## a-InGaZnO (In:Ga:Zn = 2:3:1), Ga atom (bonded to 4 O at 1.82 to 1.88 Å) (the lower in coupling of 2 such), defect-free, quenched sample 8
r2SCAN with semicore states results
remark: such values missed their lab check; a learned potential made the glass
nuclear quadrupole coupling constant C_Q of ⁷¹Ga: -16.5 MHz

## hydroxyl-covered monoclinic HfO2(-111) with OH densities of 2.3 nm⁻² (terminal) and 2.3 nm⁻² (bridging), surface O atom (bonded to 2 Hf, and to In of the adsorbate; 0.7 Å below the adsorbate-free surface's top heavy atom) beside the adsorbed product of the step O-H* + InMe3 → O-InMe2* + CH4, coverage 0.76 per nm²
r2SCAN ΔSCF on r2SCAN+rVV10 geometries results
remark: its lab check passed, but had no case like this; the product may have lower forms
binding energy E_b of the oxygen 1s level with respect to the vacuum level of the surface without adsorbates (calibrated to one measured line): 534.85 eV
O 1s BE shift from the substrate signal: -0.35 eV
O 1s BE shift from the substrate line (initial-state part only): -0.43 eV
relaxation contribution to the O 1s chemical shift with respect to the substrate peak: 0.08 eV

## bare p(2×2) buckled-dimer (100) surface of germanium modified by adding 1.6 HCl per square nanometer, recoil ejection of H from the surface, kick along the outward normal to the H atom, which has 1 H-Ge bond to the surface and lies 0.51 Å below the highest atom, 1.28 nm² cell at 0 K, one trajectory after a recoil of 3.286 eV
r2SCAN molecular dynamics results
height gained by the hydrogen atom after 2.28 fs: 0.53 Å
height gained by the hydrogen atom after 5.34 fs: 1.05 Å
height gained by the hydrogen atom after 10 fs: 1.56 Å
height gained by the hydrogen atom after 16.69 fs: 2.05 Å

## Sn_Zn-doped MgZnO2 (Pmc21) at 12.5% site fraction, 2.6×10²¹ Sn/cm³, ordered alloy, periodic array of neutral dopants, at the undoped r2SCAN lattice, no spin-orbit coupling
TASK on r2SCAN geometries results
remark: not checked against measurements; the host is distorted throughout the cell
valence-band shift ΔE_v relative to the undoped crystal, aligned at the host cores: -0.056 eV
unfolded weight at the valence band edge E_v: 74 %
VBM weight on Sn: 0.1 %

## the reaction CH3OH* → CH3O* + H* on Rh(111) precovered with 1.3 acac per nm², 1.57 nm² cell, acac: acetylacetonate
optB88-vdW//rev-vdW-DF2 results
remark: not checked against measurements
surface reaction energy ΔE, each adsorbate in its own cell: 0.03 eV

## Si diffusion along the coherent interface of W(001) with TiN(001), matched at 1:1 surface cells, rotated by 0°, TiN strained by 5.9% and 5.9%
GGA-PBEsol results
remark: the same calculation in r2SCAN missed its lab check; an idealized interface
activation energy for diffusion along [010] (including any defect formation energy): 5.69 eV
activation energy for diffusion along [-100] (including any defect formation energy): 5.69 eV
minimum activation energy over directions, referenced to bulk diffusion: 0.71 eV
activation energy in the easiest direction minus the bulk value, plus the segregation energy: 0.48 eV

## Ti2AlC (P63/mmc), Y migration by the vacancy mechanism, on Al's site, paired with a vacancy of Al
PBEsol on r2SCAN geometries results
remark: not checked against measurements
solute–vacancy binding enthalpy at 0 K (positive when the pair is bound): -0.02 eV

## GaInO4Zn (P2/m, #10), Al(Zn)–Va(Zn) pair, with its cations ordered, net spin 1 μB at charge +2 and 0 μB at charge +1
HSE results
remark: one charge is never the lowest (negative U); such energies were too low in their lab check
E_em^vert (e⁻ capture, initial q = +2): 0.42 eV
vertical photoionization energy for hole emission from charge state +2: 2.60 eV

## wurtzite AlN (P63mc), C on N's site next to Hf on Al's site, charge +1, spin 1/2, about C3v symmetry, nucleus: Al with 4 N at 1.88 to 1.95 Å, 7.05 Å from the atom with the most spin
PBEsol on HSE06 geometries results
remark: the isotropic part lacks core polarization
isotropic component of the aluminum-27 hyperfine interaction: 0.41 MHz
²⁷Al dipolar hyperfine coupling b (A_∥ = a_iso + 2b): 0.36 MHz

## Mo3Si (Pm-3n, #223), point defect Ag(Mo), rich limits set by the pure elements or spontaneous vacancies, ignoring other compounds
r²SCAN results
remark: not checked against measurements
dissolution energy of Ag from bulk Ag (Mo-rich): 3.19 eV
dissolution energy of Ag from bulk Ag (Si-rich): 2.75 eV

## amorphous TiSi2O6, one Ne atom, at one cell's lowest site, centred 3.03 Å from the nearest atom of the undisturbed glass, closest contact Ne to O 3.03 Å, at rest
r2SCAN+rVV10 results
remark: a learned potential made the glass
harmonic vibrational frequency of the guest's highest mode with the glass atoms frozen: 70 cm⁻¹
2nd highest guest harmonic frequency in the frozen-host approximation: 30 cm⁻¹

## extra cobalt atom in amorphous SiO2 with an OH content of one group per six Si atoms, mean over cells' lowest sites
r²SCAN results
remark: not checked against measurements; the glass is a bond-switching model
(2+/+) charge transition level above the VBM: 2.29 eV
(+/0) charge transition level above the VBM: 3.09 eV
(0/-) charge transition level above the VBM: 4.76 eV

## Si(110) with a single hydrogen atom chemisorbed on each first-layer silicon atom, etch step (*Si)(*SiH)2SiBr + HBr(g) → (*SiH)2SiBr2 + *SiH (HBr breaking the Si-Si back bond), 1.25 nm² cell
HSE06-D3(BJ)//r2SCAN+rVV10 results
remark: not checked against measurements
adsorption energy E_ads before reaction (negative = exothermic): -0.27 eV
product energy relative to the separated reactants: -0.38 eV

## (In, Ta) co-doped CaTiO3 perovskite (1 In and 1 Ta on Ti sites per 8 f.u.), lowest arrangement found, stress-free, space group P1, pseudocubic axes a ≤ b ≤ c
r2SCAN+rVV10 results
remark: not checked against measurements; the cell is polar, so this may be a frozen ferroelectric's response; includes local shifts around the defects
ionic polarisation (point-charge model, formal valences): 8.8 μC/cm2

## protolytic elimination of HCl from RhCl(CO)2 + PH3 to form Rh(PH2)(CO)2 in the gas phase
collision-limit rate theory on r2SCAN-D4//ωB97X-D3(BJ) results
remark: the same calculation in ωB97M-V missed its lab check on rates; no saddle was found, and the real rate may be far lower; the pair may be trapped as a complex
upper bound on log10(k_∞/cm³ molecule⁻¹ s⁻¹) at 100 °C: -14.8
upper bound on log10(k_∞/cm³ molecule⁻¹ s⁻¹) at 200 °C: -13.6
upper bound on log10(k_∞/cm³ molecule⁻¹ s⁻¹) at 300 °C: -12.9
upper bound on log10(k_∞/cm³ molecule⁻¹ s⁻¹) at 400 °C: -12.3

## gaseous MoCl4(NMe2), name: tetrachloro(dimethylamido)molybdenum
PBE0-D3(BJ)//ωB97X-D3(BJ) results
remark: not checked against measurements; the ion is at best metastable
AIE: 8.26 eV

## transformation of surface-bound Ta(CH3O)4(NH3) into surface-bound Ta(CH3OH)(CH3O)3(NH2) on the nitrogen-terminated (10-11) face of epsilon-TaN
harmonic transition-state theory on optB88-vdW//rev-vdW-DF2 results
remark: the same calculation in rev-vdW-DF2 missed its lab check on barriers
log10 of the rate constant of the forward reaction in s⁻¹ at 200 °C: 3.2
log10 of the rate constant of the forward reaction in s⁻¹ at 300 °C: 5.0
log10 of the rate constant of the forward reaction in s⁻¹ at 400 °C: 6.2
log10(k_rev/s⁻¹) at 300 °C: 8.5

## Si–N bond cleavage in the silicon nitride cluster model Si(OH)3-NH2 by F⁻ with NH4⁺ in aqueous solution, 3 further explicit waters, etchant at 1 mol/L, its parts already together, an alternative to the lowest path found, associative path
r2SCAN-D4/SMD//B3LYP-D4 results
remark: this method missed its lab check; ωB97M-V's Si-N barriers are far below those from measured etch rates
ΔG‡(25 °C, largest rise from reactants or any earlier minimum): 38.6 kJ mol⁻¹

## zincblende CSi, point defect Au(C), charge +2, 1 unpaired electron
r²SCAN results
remark: rough, as its electronic state depends on the k-points; its structure depends on the supercell's size
on-site spring constant k_min of gold in the most compliant direction: 15.9 eV/Å²
Au self-force constant in the principal direction of intermediate stiffness: 15.9 eV/Å²
Au self-force constant along the stiffest principal axis: 20.6 eV/Å²

## complex of one arsenic vacancy and 2 hydrogen atoms near the interface of Al2O3 on the cation-terminated In0.5Ga0.5As(001) surface, 2.0 Å into the In0.5Ga0.5As from interface 1, the upper cation-terminated (001) face of In0.5Ga0.5As against Al2O3
r²SCAN results
remark: one site in one model; one charge is only metastable; the passivant doesn't stay bonded at the defect; includes a wider rearrangement of the stack; its depth differs with its charge; the same calculation in HSE06 missed its lab check
thermodynamic charge-state transition energy (+5/+4) from the valence band top of In0.5Ga0.5As: -0.29 eV
thermodynamic charge-state transition energy (+5/+3) from the valence band top of In0.5Ga0.5As: -0.69 eV
thermodynamic charge-state transition energy (+4/+3) from the valence band top of In0.5Ga0.5As: -1.08 eV
thermodynamic charge-state transition energy (+3/+1) from the valence band top of In0.5Ga0.5As: -0.15 eV
thermodynamic charge-state transition energy (+2/+1) from the valence band top of In0.5Ga0.5As: -0.48 eV

## reaction SiCH3* + H* → CH4* + Si* on Si/Ti-terminated C54-TiSi2(131) (axes a < b < c)
rev-vdW-DF2 results
stretched C-Si bond length in the TS geometry (bond breaking): 2.18 Å
forming C-H bond distance at the TS: 1.49 Å
absolute value of the transition-state imaginary frequency, frozen slab: 1287 cm⁻¹
net Bader charge of the adsorbate at the transition state: -0.24 e
change in forward activation energy on including zero-point energy: -0.06 eV

## hydroxylated α-cristobalite SiO2(101) (single silanols, 4.9 OH/nm²), band of the Hf-Cl stretch of Cl bonded to Hf (mixed with the torsion of OH bonded to Si; one mode per cell) at the reacting site after the step O-HfCl3* + O → O-HfOCl2* + Cl (earlier: HfCl4 binds at O-H and loses Cl as HCl), 1.6 nm² cell
GGA-PBEsol results
remark: the product may have lower forms
average length of the stretching bonds: 2.371 Å

## Ni (Fm-3m, #225), free-standing [110] nanowire (d = 0.46 nm), 4 atoms per repeat, 300 K, current along the wire
GGA-PBEsol results
remark: not checked against measurements
Sharvin conductance: 5.22 G₀
ballistic Landauer conductance per cross-sectional area G/A: 2.39 ×10¹⁵ S/m²
ratio of ballistic conductance per cross-sectional area to that of the bulk: 1.25
conductivity relative to bulk at the same constant relaxation time: 1.30
ratio of majority-spin to total ballistic conductance: 29 %

## near-interfacial nitrogen vacancy in the Si3N4/GaN(1-100) system, 4.1 Å into the amorphous Si3N4 from interface 2, at a site bonded to 3 Si
HSE results
remark: one site in one model; one charge is only metastable; this method missed its lab check; includes rebonding
ΔQ (+1/-1): 8.5 amu^½ Å